- KLaNi$_{4}$P$_{4}$ [P4/nmm, no. 129]: r²SCAN current spin polarization (I$_{maj}$ − I$_{min}$)/(I$_{maj}$ + I$_{min}$) 0.00 %, smallest principal value of the plasma frequency tensor 0.48 eV, ω$_{p}$ (maximum over directions) 4.87 eV, bulk resistivity times mean free path, ρ$_{0λ}$ 14.0 10⁻¹⁶ Ω m², best-axis ρλ product 9.4 10⁻¹⁶ Ω m², product of bulk resistivity and mean free path along the least favourable axis 785.4 10⁻¹⁶ Ω m²